First-principles data

Crystal & Symmetry & Functional & Remark & K/μ & Longitudinal acoustic velocity [km s⁻¹] & Shear-wave speed cs [km s⁻¹] & Average sound velocity [km s⁻¹] & Debye temperature θD [K] & Theoretical minimum κL [W/m·K] \\
\hline
La2Au6Ga & P-3m1 & r2SCAN & metallic, and in good metals electrons carry most of the heat & 4.62 & 3.11 & 1.27 & 1.44 & 154 & 0.40 \\
monoclinic BaBiO₃ & No. 12 & r2SCAN & - & 2.58 & 4.78 & 2.42 & 2.71 & 317 & 0.82 \\
MoRu₃P₂ & No. 26 & r2SCAN & metallic, and in good metals electrons carry most of the heat & 2.19 & 6.74 & 3.59 & 4.01 & 505 & 1.4 \\
Sc₂Mn₃Ir & No. 12 & r2SCAN & metallic, and in good metals electrons carry most of the heat & 1.50 & 5.02 & 2.98 & 3.30 & 388 & 0.95 \\
Zr2RuPd & P4/mmm & r2SCAN & metallic, and in good metals electrons carry most of the heat & 3.74 & 5.02 & 2.23 & 2.52 & 286 & 0.77 \\
AlIrF₆ & No. 148 & r2SCAN & - & 1.23 & 4.26 & 2.66 & 2.93 & 389 & 1.1 \\
Ca₂Ir₂Ge₂C & No. 12 & r2SCAN & metallic, and in good metals electrons carry most of the heat & 1.81 & 4.35 & 2.45 & 2.73 & 309 & 0.74 \\
Zr₃RhIrAuZn₃ & No. 174 & r2SCAN & metallic, and in good metals electrons carry most of the heat & 2.80 & 4.65 & 2.29 & 2.57 & 296 & 0.77 \\
C12H13NO & P21 & r²SCAN+rVV10 & - & 2.15 & 3.87 & 2.07 & 2.31 & 336 & 1.1 \\
Ba₁₁Os₄O₂₄ & No. 88 & r2SCAN & - & 2.44 & 4.51 & 2.32 & 2.60 & 306 & 0.80 \\
V₅MoAl₂ & No. 139 & r2SCAN & metallic, and in good metals electrons carry most of the heat & 1.54 & 6.99 & 4.12 & 4.57 & 560 & 1.4 \\
CaCu4Ge & F-43m & r2SCAN & - & 2.53 & 4.73 & 2.41 & 2.70 & 328 & 0.89 \\
HfZr2FeRh2Al3 & Amm2 & r2SCAN & metallic, and in good metals electrons carry most of the heat & 2.60 & 5.32 & 2.69 & 3.01 & 351 & 0.91 \\
Ba₃Rh₂O₉ & No. 167 & r2SCAN & - & 2.26 & 4.49 & 2.37 & 2.65 & 325 & 0.87 \\
Ba₃TaAs₃O & No. 62 & r²SCAN+rVV10 & - & 2.48 & 3.44 & 1.76 & 1.98 & 186 & 0.39 \\
Ni₇Ge & No. 187 & r2SCAN & metallic, and in good metals electrons carry most of the heat & 2.61 & 5.82 & 2.93 & 3.29 & 443 & 1.3 \\
Sr₂LaZn₆ & No. 191 & r2SCAN & metallic, and in good metals electrons carry most of the heat & 2.73 & 3.55 & 1.76 & 1.98 & 203 & 0.47 \\
KTaV₂O₈ & No. 62 & r2SCAN & - & 1.48 & 3.54 & 2.11 & 2.34 & 281 & 0.71 \\
Sr3NiFe2O9 & P-3m1 & r²SCAN+U & metallic, and in good metals electrons carry most of the heat & 1.58 & 6.96 & 4.08 & 4.52 & 601 & 1.7 \\
ZnIn₂SnAs₄ & No. 121 & r²SCAN+rVV10 & - & 1.97 & 4.32 & 2.38 & 2.65 & 265 & 0.57 \\
BaTiNiP₂ & No. 119 & r2SCAN & - & 1.89 & 5.06 & 2.82 & 3.14 & 343 & 0.80 \\
Ba₃Pd₄Sn₂ & No. 12 & r2SCAN & metallic, and in good metals electrons carry most of the heat & 2.99 & 3.28 & 1.58 & 1.77 & 175 & 0.40 \\
La8PdGa2 & C2/m & r2SCAN & metallic, and in good metals electrons carry most of the heat & 2.64 & 2.97 & 1.49 & 1.67 & 159 & 0.34 \\
C₁₀H₆Cl₆CoN₂ & No. 117 & r²SCAN+rVV10 & - & 2.11 & 3.64 & 1.96 & 2.19 & 275 & 0.75 \\